Calculated properties

Calculations on atomic Cl adsorbed on Ru(0001), with a full layer of H in fcc hollows (coverage 0.99 per nm²) with rev-vdW-DF2 (remark: not checked against measurements) yield an adsorption energy, defined as E(adsorbate/surface) − E(surface) − E(free adsorbate) of -2.40 eV and a binding energy relative to ½ Cl₂ (negative = more stable than ½ Cl₂) of -0.99 eV.

Calculations on the reaction in which peracetic acid oxidizes the Si–Ge bond of the SiGe model cluster SiH₂(GeH₃)–GeH₃ in water (single-step oxidation in 1 M etchant, 3 extra water molecules treated explicitly) with r2SCAN-D4/SMD//B3LYP-D4 (remark: this method missed its lab check; the change with temperature is unreliable; ωB97M-V's barriers for Ge and SiGe are far above those from measured etch rates) yield a log10 of the per-bond transition state theory rate in s⁻¹ at 80 °C in 1 M etchant of 0.0.

With LAK on r2SCAN geometries, we obtain for an O atom (bonded to 3 In; 2.54 Å from the defect) at an O vacancy holding two H (charge +2; as one H on metal and a hydroxyl; the missing O was bonded to 4 In; nearest metals In at 2.1 Å, In at 2.3 Å, In at 2.6 Å, In at 2.6 Å and In at 3.3 Å) in amorphous multicomponent oxide with In, Ga and Zn cations in a mole ratio of 4:2:3 (remark: such values missed their lab check; a learned potential made the glass) a ¹⁷O quadrupolar coupling constant C_Q of 6.01 MHz.

Calculations on polar orthorhombic Hf₀.₅Zr₀.₅O₂ (space group 29) with cation-site Y at 6.25% and compensating O vacancies on 1.56% of the O sublattice (film orientation (001), biaxial strain 0%, alloy model: one Hf₁₅Zr₁₅Y₂O₆₃ SQS, domain state: single, tensor axes: 1 = long axis, 3 = P direction from the fluorite reference) with r2SCAN+rVV10 (remark: not checked against measurements) yield a C11 of 374 GPa, a C22 of 386 GPa, a C33 of 380 GPa, a C23 of 127 GPa, a C13 of 116 GPa and a C12 of 150 GPa.

With PBE0-D3(BJ)//ωB97X-D3(BJ), we obtain for the gas-phase ion-pair formation e⁻ + Si(allyl)F3 → Si(allyl)F2⁺ + F⁻ + e⁻ (remark: not checked against measurements) a thermochemical threshold Eth(0 K) of 10.74 eV.

Calculations on Ir on a lattice site in α-Ge (total magnetic moment 0 μB for q = +1 and 1 μB for q = 0) with DD-r2SCAN (remark: such values missed their lab check) yield a vertical emission energy for radiative electron capture at charge state +1 of 0.40 eV, a vertical absorption energy for exciting an electron from the defect at charge 0 to the conduction band of 0.50 eV, an Eem for hole capture at q = 0 (vertical, if radiative) of 0.20 eV and a vertical valence-band-to-defect transition energy, initial charge +1 of 0.31 eV.

Calculations on Al in place of one Rh atom 4.3 Å below the Al/Rh-terminated RhAl(110) surface with RPBE on rescaled rev-vdW-DF2 geometries (remark: the same calculation in rev-vdW-DF2 missed its lab check on pure metals; run without spin, though it may be magnetic) yield a substitution energy E_sub (Al on the Rh site, elemental solid reference states) of 2.57 eV.

With ωB97X-D3(BJ), we obtain for gaseous V(NEtMe)⁻ (quartet, anion of: (ethylmethylamido)vanadium) a Hirshfeld charge of the vanadium atom of -0.58 e, a net Hirshfeld charge on the ethylmethylamide ligand of -0.42 e, a V Hirshfeld spin population of 2.97 and a Hirshfeld spin population on the NEtMe ligand of 0.03.